When the (10$\bar{1}$0) surface of hexagonal Sr$_{6}$AlSb$_{2}$ in P$\bar{6}$2m, #189 (t$_{film}$ = 22.4 Å) is calculated with PBEsol, the surface energy per unit area is 0.44 J/m^2. We ran LDA on a (001) film of BaNiGe (around 8 Å in thickness, indices relative to the ordered structure's axes) and found that its average DOS within approximately ±0.2 eV of the Fermi level is 0.889 states/eV per atom. When the (100) surface of tetragonal Ta$_{3}$Mo$_{5}$ in I4mm, #107 (t$_{film}$ = 11.2 Å) is calculated with r²SCAN+SOC, the electron work function is 4.59 eV. We ran PET-OMat-S+D3(BJ) (machine-learned potential) on triclinic HfZrSe$_{4}$I$_{4}$ in P1, #1 and found that its G$_{VRH}$ is 12.56 GPa, its Young's modulus E in the Hill approximation is 31.29 GPa, its Γ-point frequency of the computational cell's topmost phonon branch is 305.4 cm⁻¹, its E$_{mix}$ (ref. ZrSe$_{2}$I$_{2}$ and HfSe$_{2}$I$_{2}$, both P$\bar{1}$) is 0.278 meV atom⁻¹ and its VRH Poisson's ratio is 0.246. When $\mathrm{Ti_{Hf}}$ in Heusler HfNi$_{2}$Al (substituted fraction x = 1/8) is calculated with PBEsol, the ΔE$_{sub}$ is 0.04 eV. When orthorhombic In$_{2}$BiS in Fddd, #70 is calculated with HSE06, the volume is 26.5 Å³/atom. When $\mathrm{Rb_{Ag}}^{0}$ in rhombohedral FrRb$_{2}$Ag$_{3}$Sb$_{2}$ in R$\bar{3}$m, #166 (32-atom supercell) is calculated with HSE06 (remark: doubtful: the cell, or its vacuum, may be too small for this result), the theoretical largest energy gap near the Fermi level is 0.665 eV and the theoretical HOMO-LUMO gap is 0.665 eV. When triclinic BaAg$_{2}$VSe$_{3}$S in P1, #1 is calculated with PBEsol, the average distance d$_{avg}$ from Se to the 3 nearest atoms is 2.580 Å.